With HISS, we obtain for a regular C-C bond with an added N atom near the SiO2/polar-face 4H-SiC interface (model 4) (1.1 Å into the 4H-SiC from interface 1, the Si face, (0001), of 4H-SiC against SiO2) (remark: one site in one model; shallow levels aren't counted; the passivant doesn't stay bonded at the defect; the defect moves or rebonds away from this site; includes a wider rearrangement of the stack) a stable charge with the Fermi level at the VBM of 4H-SiC of 1 e and a stable charge with the Fermi level at the CBM of 4H-SiC of -1 e.